First-principles data

compound; theory; remark; calculated Eg (with band tails) [eV]
glassy SiO2–MgO–Y2O3–Sc2O3 (59 mol% SiO2, 25.4 mol% MgO, 9.2 mol% Y2O3, 6.4 mol% Sc2O3); HSE06 hybrid DFT; a learned potential made the glass; 5.689
glassy Ta2O5–Al2O3–SiO2–TiO2 (33.8 mol% Ta2O5, 20 mol% Al2O3, 30.8 mol% SiO2, 15.4 mol% TiO2); HSE06 hybrid DFT; a learned potential made the glass; 4.685
glassy SiO2–SrO (78 mol% SiO2, 22 mol% SrO); HSE06 hybrid DFT; a learned potential made the glass; 5.457
glassy SrO–SiO2–Al2O3 (45.8 mol% SrO, 42.5 mol% SiO2, 11.7 mol% Al2O3); HSE06 hybrid DFT; a learned potential made the glass; 5.184